Computed values

Ba2MgTe3 [P-6] by DFT (PBE) -> ΔHf -1.1 eV/atom
SnSb2O6 [R3], R3 order with 45% unlike pairs by SevenNet-0 (machine-learned potential) -> relative energy vs. the R3 ordering with 50% heteroatomic pairs -9.040 meV per atom
Zn5S2Se2Te [R3m], ε_biax = +2.4% in the (10-10) plane by DFT (PBE) -> volume 24 Å3/atom
Li5Cr2Fe5O12 [C2] by PBE+U -> lattice parameter a 5.182 angstrom, unit cell dimension b 8.972 angstrom, length of lattice vector c 9.994 angstrom, lattice parameter β (conventional cell) 99.10 °
Ga5PAs3Sb [R3m] by DFT (PBEsol) -> computed energy gap 0.0 eV
ReLi2Cl6 [R-3] by rVV10 (remark: not the ground state; doubtful) -> average electron effective mass 2.25 m_0
Ti4C3N [R-3m], (0001)-plane biaxial strain: +2.4%, cell clamped out of plane by CHGNet 0.3.0 (machine-learned potential) -> energy difference ΔE with respect to the unstrained lattice 20.09 meV per atom, direction-averaged in-plane stress σip (positive for tension) 12.33 GPa
Al5As3Sb2 [C2] by PBE+D3 (remark: doubtful: it includes the strain energy of another functional's geometry) -> ΔHf -0.4 eV/atom
YPtBi [F-43m] by DFT (PBEsol) -> arithmetic mean of the Voigt and Reuss shear moduli 45.56 GPa, modulus of elasticity (Hill average) 118.5 GPa, c11 159.4 GPa, c12 68.68 GPa, c44 45.67 GPa, Poisson's ratio (Hill) 0.300
MgNiTi2O6 [R3], +2% biaxial strain in the (0001) plane, other dimensions held by DFT (PBEsol) -> largest on-site spin moment 1.511 Bohr magnetons, energy difference ΔE with respect to the unstrained lattice 11.46 meV per atom, direction-averaged in-plane stress σip (positive for tension) 9.011 GPa
In4P3As [Cm], ε_biax = +0.5% in the (001) plane by GFN1-xTB (tight binding) -> volume 27 Å3/atom
Y2Co7B3 [P6/mmm] by DFT (PBE) -> ΔHf -0.4 eV/atom
FeNiF4 [Cmmm] by r2SCAN meta-GGA -> volume 12 Å3/atom
La2Pd2ZnSn [Pc], +1.2% biaxial strain in the (100) plane by r2SCAN meta-GGA -> volume 24 Å3/atom
Ni3Zn3Ge2 [Pmm2], +3.38% shear strain between [001] and [010] by r2SCAN+rVV10 -> mean density of states in a window of roughly ±0.2 eV centred on EF 0.368 states/eV per atom, energy difference ΔE with respect to the unstrained lattice 2.244 meV per atom, stress in shear 1.699 GPa
Er3Co2Si2 [Pbcm] by DFT (PBE) -> ΔHf -0.7 eV/atom
TiTaO4 [Cmmm] by RPBE -> magnetic moment 0.1 μB per atom
AlB3N4 [Pmm2], at a pressure of 6 GPa by vdW-DF2 (remark: doubtful) -> harmonic mean of the directional hole effective masses 1.221 m_0
Sr2Pb2ZrSnTi2O12 [I4mm], ε_biax = -3% in the (110) plane by DFT (PBEsol) -> lattice parameter a 5.629 angstrom, length of lattice vector c 15.79 angstrom, crystal density 7.227 g/cc, average nearest-neighbour interatomic distance 2.073 angstrom, shortest Ti–neighbor distance in the first coordination shell 1.806 angstrom, longest Ti–neighbour distance in the first coordination sphere 2.043 angstrom
NaLaTi2O6 [Fm-3m] by MACE-MPA-0 (machine-learned potential) (remark: without LO-TO splitting) -> ω_max(Γ) 855 cm^-1
CaHg2Sb2 [I4/mmm] by r2SCAN meta-GGA -> mean density of states in a window of roughly ±0.2 eV centred on EF 0.410 states/eV per atom
Cu2GaAlO4 [P2/m] by DFT (PBEsol) -> ΔHf -1.8 eV/atom
Hg8S7Se [P3m1] by DFT-LDA -> volume 25 Å3/atom
simple cubic Sn by DFT (PBE) -> mean density of states in a window of roughly ±0.2 eV centred on EF 0.593 states/eV per atom, Fermi-surface average of vF 13.01 10⁵ m/s